We ran PET-MAD-S 1.6 (machine-learned potential) on intermetallic Pd9AgBi2 (space group #123) (at 4 GPa) and found that its volume is 16 Å³/atom.
When the niobium tungsten sulfide Nb3WS6 (space group #146) is calculated with PBEsol, the volume is 17 Å³/atom.
When the strontium molybdenum oxide Sr3MoO6 (space group #14) (-2% biaxial strain in the (100) plane) is calculated with PBEsol, the volume is 14 Å³/atom.
We ran r2SCAN on the palladium silicide Pd5Si2 (space group #15) (at 2 GPa) and found that its volume is 15 Å³/atom.